Computed values

Calculations on the P21/c monoclinic phase of ZrO₂ with Si dopants occupying 3.12% of cation sites (cell and ions relaxed to zero stress, single Zr₃₁SiO₆₄ SQS cell) with DFT-PBEsol (remark: not checked against measurements) yield a shortest edge of the pseudocubic cell of 5.119 Å, a middle edge of the pseudocubic cell of 5.179 Å and a longest edge of the pseudocubic cell of 5.318 Å.

With DFT-HSE06, we obtain for Y/Ta co-substituted Hf₀.₅Zr₀.₅O₂ (monoclinic, P21/c) with cation fractions of 3.12% and 3.12%, respectively (cell and ions relaxed to zero stress, single Hf₁₅Zr₁₅YTaO₆₄ SQS cell) (remark: not checked against measurements) a shortest edge of the pseudocubic cell of 5.144 Å, a middle edge of the pseudocubic cell of 5.188 Å and a longest edge of the pseudocubic cell of 5.317 Å.